compound  symmetry  functional  remark  net moment [μB/atom]
Bi2Au4O5  Pnna  r²SCAN  -  0.0
Ti6Ni7Al16  Fm-3m  r²SCAN  -  0.0
Ba₂ZnAs₂  Ibam  r²SCAN+rVV10  -  0.0
Na₂Ti₃O₇ (sodium trititanate)  P2₁/m  r²SCAN  -  0.0
Hf₃Te₄  P6₃/m  r²SCAN  -  0.0
Ca₄YO(BO₃)₃ (yttrium calcium oxoborate)  Cm  r²SCAN  -  0.0
CdAlSbSe  R3m  r²SCAN  -  0.0
Al₄CO₄ (aluminum tetraoxycarbide)  Cmc2₁  r²SCAN  -  0.0
Fe₇Co₄Ga  P1̄  r²SCAN  -  2.2
Co₂RhS₄  Imma  r²SCAN  -  0.0
β-strontium cyanamide  R3̄m  r²SCAN  -  0.0
V₃O₇ (trivanadium heptoxide)  C2/c  r²SCAN+U  the magnetic order is undecided  0.1
CuMnO2  C2/m  r²SCAN+U  -  0.0
Ba₂TeCl₂  Pnma  r²SCAN  -  0.0
BiInTe  Pnma  r²SCAN+rVV10  -  0.0
Mg2CoIr5B2  P4/mbm  r²SCAN  -  0.0
CuAuSn  I4/mmm  r²SCAN+rVV10  -  0.0
Zr₂AlSb₃  P4̄m2  vdW-DF-cx  -  0.0
SrAlSiN₃  P2₁  r²SCAN  -  0.0
Zr₆CoBi₂  P6̄2m  r²SCAN  -  0.0
Ba₄SnS₅  R3̄m  r²SCAN+rVV10  -  0.0
Sb₂Si₃O₉  P6₃/m  r²SCAN+rVV10  -  0.0
YTiO₃F  C2/m  r²SCAN  -  0.0
RbLiPbO₃  P2₁/m  r²SCAN+rVV10  -  0.0
Ho3Ni2Si3  Cmcm  r²SCAN  4f moments left out  0.0
Na₂NiH₅  P4/nmm  r²SCAN  -  0.0
V₅GaC₂  Amm2  r²SCAN  -  0.0
Li2VF6  P42/mnm  r²SCAN+U  the magnetic order is undecided  0.1
AgCd₂F₅  P3m1  r²SCAN  -  0.0
Ge₃Te₂I₂  R3̄m  r²SCAN+rVV10  -  0.0
Cs₂CoSe₂  Ibam  r²SCAN  -  0.0
chalcopyrite magnesium silicon nitride  -  r²SCAN  -  0.0